Computed values

tetragonal BaCoRhGe2 (barium cobalt rhodium germanide) in I-4m2
functional: GGA-PBEsol
remark: without LO-TO splitting
highest zone-center phonon frequency: 286 cm⁻¹

Sc4Ni2ZnGa in R-3m
functional: PET-OMat-S (machine-learned potential)
remark: without LO-TO splitting
highest zone-center phonon frequency: 233 cm⁻¹

monoclinic AgInSn3 intermetallic in C2/m
functional: GGA-PBEsol
remark: without LO-TO splitting
highest zone-center phonon frequency: 138 cm⁻¹